Computed values

## tetragonal Cl₄S₈SnZn₈ (space group P-42m, #111)
HSE06 hybrid DFT results
theoretical band gap with spin-orbit coupling: 3.08 eV

## Na2Si25C24H15I (space group P1)
HSE06 hybrid DFT results
theoretical band gap with spin-orbit coupling: 2.60 eV

## rhombohedral Al₇As₈S₈TlZn₈ (space group R3m, #160)
r²SCANh results
theoretical band gap with spin-orbit coupling: 1.76 eV
density: 4.25 g/cm³
energy above competing phases: 31 meV/atom

## TaNb5O8(PO4)4F2 (space group P21/c)
HSE06 hybrid DFT results
theoretical band gap with spin-orbit coupling: 4.08 eV

## triclinic AgGa₁₄InO₂₄ (space group P1, #1)
r²SCANh results
theoretical band gap with spin-orbit coupling: 1.45 eV
density: 6.08 g/cm³
energy above competing phases: 49 meV/atom

## orthorhombic Ba₂O₇Ra₂ (space group Pmma, #51)
HSE06 hybrid DFT results
theoretical band gap with spin-orbit coupling: 3.26 eV
energy above competing phases: 26 meV/atom

## monoclinic Be₁₂PoSe₁₅Zn₄ (space group Cm, #8)
r²SCANh results
theoretical band gap with spin-orbit coupling: 2.47 eV
density: 4.83 g/cm³
energy above competing phases: 56 meV/atom

## tetragonal BeCu₄Ga₅LiMg₉Te₂₀ (space group I-4, #82)
HSE06 hybrid DFT results
theoretical band gap with spin-orbit coupling: 1.87 eV

## orthorhombic Bi₄O₂₄Sc₄Sn₃Ti (space group Cmm2, #35)
HSE06 hybrid DFT results
theoretical band gap with spin-orbit coupling: 2.48 eV

## triclinic (H₃O)₈HgSn₃Cl₂₄·32H₂O (space group P-1, #2)
HSE06 hybrid DFT results
theoretical band gap with spin-orbit coupling: 1.42 eV

## triclinic Ag₁₅AtB₁₆O₃₂ (space group P1, #1)
r²SCANh results
theoretical band gap with spin-orbit coupling: 2.49 eV
density: 4.40 g/cm³
energy above competing phases: 79 meV/atom

## tetragonal AgCu₃In₃LuS₁₆Si₄ (space group P-4, #81)
HSE06 hybrid DFT results
theoretical band gap with spin-orbit coupling: 2.81 eV

## tetragonal Al₅Ba₂LiMg₂N₈ (space group P4₂/m, #84)
HSE06 hybrid DFT results
theoretical band gap with spin-orbit coupling: 3.24 eV
density: 4.30 g/cm³
energy above competing phases: 20 meV/atom

## monoclinic Cd₇CuMg₂₃S₃₂Tl (space group Cm, #8)
r²SCANh results
theoretical band gap with spin-orbit coupling: 1.68 eV
density: 2.96 g/cm³
energy above competing phases: 33 meV/atom

## orthorhombic Al₄Ge₃O₂₄Sb₄Si (space group Cmm2, #35)
HSE06 hybrid DFT results
theoretical band gap with spin-orbit coupling: 4.06 eV

## tetragonal Ba₄Bi₄HfK₄O₂₄Sn₃ (space group I4mm, #107)
HSE06 hybrid DFT results
theoretical band gap with spin-orbit coupling: 0.81 eV

## Cs5LaBi4Te10 (space group C2/m)
HSE06 hybrid DFT results
theoretical band gap with spin-orbit coupling: 1.19 eV

## monoclinic BiCs₁₀Cu₄LiNb₄Te₂₀ (space group C2, #5)
HSE06 hybrid DFT results
theoretical band gap with spin-orbit coupling: 0.73 eV

## RhSn12Ge3O31Cl (space group Fmm2)
HSE06 hybrid DFT results
theoretical band gap with spin-orbit coupling: 1.78 eV
density: 6.76 g/cm³
energy above competing phases: 85 meV/atom

## trigonal Cu₁₄Ga₆In₇O₂₈Tl (space group P-3, #147)
r²SCANh results
theoretical band gap with spin-orbit coupling: 1.43 eV
density: 6.58 g/cm³
energy above competing phases: 67 meV/atom

## triclinic Al₁₅Cu₃S₂₃Te (space group P1, #1)
HSE06 hybrid DFT results
theoretical band gap with spin-orbit coupling: 2.61 eV

## monoclinic O₃₅STa₁₂Y₄ (space group Cm, #8)
r²SCANh results
theoretical band gap with spin-orbit coupling: 2.92 eV

## Ag16BiAl7B8Se32 (space group P-4)
r²SCANh results
theoretical band gap with spin-orbit coupling: 1.70 eV
density: 5.55 g/cm³
energy above competing phases: 46 meV/atom

## tetragonal Ag₁₆Ge₇Mg₈PbSe₃₂ (space group P-4, #81)
HSEsol results
theoretical band gap with spin-orbit coupling: 1.22 eV
density: 5.28 g/cm³
energy above competing phases: 21 meV/atom

## La7Cu6RhO21 (space group R-3)
HSE06 hybrid DFT results
theoretical band gap with spin-orbit coupling: 1.15 eV

## monoclinic In₁₆Mo₈O₄₇Se (space group Pm, #6)
r²SCANh results
theoretical band gap with spin-orbit coupling: 1.07 eV
density: 6.36 g/cm³
energy above competing phases: 91 meV/atom

## orthorhombic Bi₉La₃N₄O₂₈ (space group Pmm2, #25)
HSE06 hybrid DFT results
theoretical band gap with spin-orbit coupling: 2.66 eV
density: 7.13 g/cm³
energy above competing phases: -21 meV/atom

## tetragonal Al₂Cl₁₂Ga₂HgS₁₆Zn₁₅ (space group P-4, #81)
HSE06 hybrid DFT results
theoretical band gap with spin-orbit coupling: 3.13 eV

## Li16La7Co8InH64 (space group P-3m1)
HSE06 hybrid DFT results
theoretical band gap with spin-orbit coupling: 2.20 eV

## In15IrTaV15O64 (space group P1)
HSE06 hybrid DFT results
theoretical band gap with spin-orbit coupling: 1.69 eV

## La3ThW6O24 (space group P-1)
HSE06 hybrid DFT results
theoretical band gap with spin-orbit coupling: 1.40 eV
density: 6.96 g/cm³
energy above competing phases: 33 meV/atom

## triclinic Mg₁₇Mo₆O₃₆Ru (space group P1, #1)
HSE06 hybrid DFT results
theoretical band gap with spin-orbit coupling: 1.60 eV
density: 4.42 g/cm³
energy above competing phases: 78 meV/atom